Calculations on As substituting for S in Al2SSe2 [I41md] (1 in 6) with HSE yield a unit-cell edge length a of 7.006 Å, a c lattice constant of 11.23 Å, a doped-site bond distance d_avg, averaged over the 2 nearest neighbours of 2.429 Å and a ΔV_atom/V_atom of 0.279 %.
Calculations on a neutral Ni vacancy defect in orthorhombic cobalt nickel germanide (CoNiGe4) [Fmmm] (24-atom supercell, elemental reference states) with SOGGA (remark: doubtful: it includes the strain energy of another functional's geometry) yield a ΔE_f of 1.14 eV.
Calculations on a neutral N vacancy defect (next to 6 Zr) in cubic yttrium zirconium nitride (YZr3N4) [Pm-3m] (32-atom simulation cell) with r²SCAN yield a mean outward NN displacement Δr around the defect of 0.079 Å and a maximum host-atom displacement of 0.079 Å.
Calculations on Ba2PdPH [P21/m] with AM05 yield a V/N of 25.1 Å³ per atom.